DFT results

Calculations on antimony diffusion via vacancies in TaSi2 [P6_222] (substitutional on the Si site, paired with V_Si) with RPBE on r2SCAN geometries (remark: not checked against measurements) yield a solute-vacancy binding energy (positive if they attract) of 0.69 eV.

With PBEsol on r2SCAN geometries, we obtain for scandium diffusion via vacancies in RuTi [Pm-3m] (starting from an Sc_Ru–V_Ru pair, whose minimum-energy arrangement puts Sc on the Ti sublattice) (remark: not checked against measurements; a structure wasn't relaxed in its final electronic state; may not be converged with the cell's size; the host rearranges differently round the pair and the lone vacancy) a solute-vacancy binding energy (positive if they attract) of 0.49 eV.